DFT results

Compound & System & Method & Remark & Result \\
\hline
gaseous WOI2 & name: diiodooxotungsten & B2GP-PLYP-D3(BJ)//ωB97X-D3(BJ) & not checked against measurements; probably a little low, as the bonds to iodine come out too short & VEA 1.96 eV; vertical detachment energy (VDE) of the anion 2.06 eV \\
perovskite SrTiO3 with 1 Zr for Ti in 4 formula units & (001) film at +2% biaxial strain, space group P1, pseudocubic axes a ≤ b & DFT-PBEsol & not checked against measurements; for one orientation of the dopants; omits the quantum motion that keeps real SrTiO3 non-polar; includes local shifts around the defects & mean Ti polar displacement along the a axis 0.123 Å; polar displacement parallel to b averaged over titanium sites 0.125 Å; c component of the average Ti polar displacement 0.053 Å \\